{"compound": "SrCu3O4", "space_group": "Pm-3n", "method": "DFT (r2SCAN)", "volumetric mass density [g/cm^3]": 6.24, "decomposition energy ΔE_d (compound minus competing phases) [meV per atom]": 69, "atomization energy per atom [eV per atom]": 4.39}